compound; system; method; remark; result
a free-standing (100) film of 2 cation layers cut from polar orthorhombic (Pca21) Hf0.5Zr0.5O2; polar axis c, Hf and Zr in alternate planes, with 2 × (O replaced by 2 F) on each face per 26 Å² cell; HSE06 on r2SCAN+rVV10 geometries; "this method missed its lab check; the k-mesh can miss a band edge"; "ionisation energy (from the bulk band edge, polarization's positive face) 10.55 eV; ionisation energy (from the bulk band edge, polarization's negative face) 10.49 eV"
slab model of the orthorhombic Pca21 HfO2 (010) surface (free-standing, 6 cation layers); polar c axis, 1 × (3 O → 2 N) per 26 Å² cell on each surface; one-shot HSE06 on r2SCAN+rVV10 orbitals and geometries; "this method missed its lab check; the k-mesh can miss a band edge"; ionisation energy (from the bulk band edge, mean of both faces) 8.32 eV